| Crystal | Space group | Theory | Density of states within about 0.2 eV of the Fermi level [states/eV per atom] |
|---|---|---|---|
| Ta3Ru4Cu | Pmmm | DFT (r2SCAN) | 0.289 |